Calculated properties

* slab model of the tetragonal Hf0.5Zr0.5O2 (001) surface (P42/nmc, free-standing, 4 cation layers), 3.6 × 3.6 × 5.2 Å cell setting, Hf/Zr ordered in alternate layers, 2 O removed per 26 Å² of each surface and 2 F added per atom removed: r2SCAN+rVV10 (remark: not checked against measurements; the film left that phase as it relaxed, and what it became depends on the search) excess stress per surface in the direction of the 5.06 Å cell edge (positive values tensile) 1.70 N/m, surface excess stress per side of the slab, at right angles to the 5.06 Å cell axis (negative if compressive) -1.61 N/m, absolute in-plane excess shear stress per surface parallel to the 5.06 Å cell edge 0.01 N/m
* polar o-phase (Pca21) ZrO2 (001) film with 6 layers of metal ions and vacuum on both sides, polar axis c, with 2 × (OH⁻ added on the positive face and H⁺ added on the negative face) per 27 Å² cell, faces named by its polarization as cut: r2SCAN+rVV10 (remark: not checked against measurements; the film left that phase as it relaxed, and what it became depends on the search) excess stress per surface in the direction of the 5.06 Å cell edge (positive values tensile) -1.64 N/m, surface excess stress per side of the slab, at right angles to the 5.06 Å cell axis (negative if compressive) 1.90 N/m, absolute in-plane excess shear stress per surface parallel to the 5.06 Å cell edge 0.45 N/m